DFT results

a-HfO2 with a surface OH coverage of 6.7 per nm², reaction [C2H2N3]* + HfCp(NMe2)3 → NMe2* + [C2H2N3]Hf(C5H5)(NMe2)2* (HfCp(NMe2)3 = (cyclopentadienyl)tris(dimethylamido)hafnium) at a full inhibitor layer of 1,2,4-triazole (bound by triazole + OH* → C2H2N3* + H2O; 4.2 per nm²), less one molecule per cell,, surface cell area 1.19 nm² / r2SCAN+rVV10 (remark: not checked against measurements; an unconfirmed saddle; one patch of a glass that a learned potential made) / apparent activation energy relative to the separated reactants 0.42 eV / activation barrier relative to the adsorbed state 1.43 eV
bare (100) face of TiN, Mo(CO)6 adsorbed on a full inhibitor layer of trichloro(propyl)silane (bound by Si(nPr)Cl3 → SiC3H7Cl2* + Cl*; 1.7 per nm²), surface cell area 1.78 nm² / r2SCAN+rVV10 (remark: not checked against measurements) / molecular adsorption energy (negative if bound) -1.11 eV
SiOCH, modeled as methylated amorphous SiO2 with 2.8 Si-CH3 and 1.4 OH per nm², tricarbonyl(trimethylenemethane)ruthenium adsorbed on a full inhibitor layer of (3-aminopropyl)triethoxysilane (bound by APTES + H* → SiC7H18NO2* + C2H6O; 0.7 per nm²), surface cell area 1.45 nm² / transition-state theory on r2SCAN+rVV10 (remark: not checked against measurements; one patch of a glass that a learned potential made; the slab may have a lower form; with estimated vibrations) / Arrhenius activation energy of molecular desorption at 250 °C 0.54 eV / log10 of the prefactor of molecular desorption in s⁻¹ at 250 °C 17.6 / base-10 logarithm of the rate constant for desorption of the intact molecule in s⁻¹ at 150 °C 11.0 / base-10 logarithm of the rate constant for desorption of the intact molecule in s⁻¹ at 250 °C 12.3
bare (110) face of tungsten, reaction [C6H5S]* + HfCl4 → Cl* + [C6H5S]HfCl3* at a full inhibitor layer of benzenethiol (bound by PhSH → C6H5S* + ½ H2; 2.0 per nm²), less one molecule per cell,, 1.48 nm² surface unit cell, gas-phase pressure of 10 Pa / transition-state theory on optB88-vdW//r2SCAN+rVV10 (remark: not checked against measurements; a higher saddle may lie on the way; the product can fall back, so it assumes a further step that takes 1 s; with estimated vibrations) / log10(net TOF / s⁻¹) at 150 °C, without competing reactions -8.6 / log10(net TOF / s⁻¹) at 250 °C, without competing reactions -6.9 / log10(net TOF / s⁻¹) at 350 °C, without competing reactions -5.8
bare (0001) face of ruthenium, reaction TiBr4 → TiBr4* (between the inhibitors) at a full inhibitor layer of (dimethylamino)trimethylsilane (bound by SiMe3(NMe2) → SiC5H14N* + ½ H2; 1.9 per nm²), surface cell area 1.57 nm² / optB88-vdW//r2SCAN+rVV10 (remark: not checked against measurements; other bonds change too; the inhibitors move aside, over an unknown barrier) / ΔE, separated reactants → adsorbed products -2.26 eV
bare (110) face of copper, reaction HfCl4 → HfCl3* + Cl* at a full inhibitor layer of (dimethylamino)trimethylsilane (bound by SiMe3(NMe2) → SiC5H14N* + ½ H2; 1.9 per nm²), surface cell area 1.08 nm² / optB88-vdW//r2SCAN+rVV10 (remark: not checked against measurements; from a constrained structure, not a true saddle; the inhibitors move aside, over an unknown barrier) / apparent activation energy relative to the separated reactants -0.46 eV / activation barrier relative to the adsorbed state 0.53 eV / ETS(inhibited) − ETS(uninhibited), each at its best site 0.76 eV
hydroxylated (0001) surface of wurtzite ZnO with 5.6 bridging OH groups per nm², reaction Ru(tmm)(CO)3 → Ru(tmm)(CO)2* + CO (Ru(tmm)(CO)3 = tricarbonyl(trimethylenemethane)ruthenium) at a full inhibitor layer of (dimethylamino)trimethylsilane (bound by SiMe3(NMe2) + H* → SiC3H9* + C2H7N; 2.8 per nm²), less one molecule per cell,, surface cell area 1.44 nm² / r2SCAN+rVV10 (remark: not checked against measurements; from a constrained structure, not a true saddle; the polar slab has an unscreened field) / apparent activation energy relative to the separated reactants 0.87 eV / activation barrier relative to the adsorbed state 1.73 eV / ETS(inhibited) − ETS(uninhibited), each at its best site 0.35 eV